- Al₂SiS (I4̄2d): DFT-PBEsol formation energy from the elements -0.34 eV/atom
- BiAsSeTe₂ (R3̄m): rVV10 formation energy from the elements -0.15 eV/atom
- W₅Ta₄ (C2/m): DFT-HSE06 formation energy from the elements -0.10 eV/atom
- magnesium selenide (P4₂/mnm): SevenNet-0 (machine-learned potential) formation energy from the elements -1.23 eV/atom; vs lab value: MgSe (phase not stated): formation enthalpy -272.9 kJ/mol
- Pb4ZnS3Se2 (I4mm): DFT-HSE06 formation energy from the elements -0.54 eV/atom
- RbGaH (R3̄m): DFT (LDA) (remark: doubtful: it includes the strain energy of another functional's geometry) formation energy from the elements -0.23 eV/atom
- MgPbTi₂O₆ (Pmm2): DFT-PBEsol formation energy from the elements -2.62 eV/atom
- La₄CdNiO₄ (Cmmm): r2SCAN+rVV10 formation energy from the elements -2.42 eV/atom
- Ca2CdSbBi (Cmc21): DFT-r2SCAN formation energy from the elements -0.89 eV/atom
- Ti₄Ru₄C₃N (I4mm): DFT-HSE06 formation energy from the elements -0.75 eV/atom
- Nb₂PtAl₃ (P6₃/mmc): r2SCAN+rVV10 formation energy from the elements -0.78 eV/atom
- HfZrSe₁₀ (Amm2): SCAN+rVV10 formation energy from the elements -0.75 eV/atom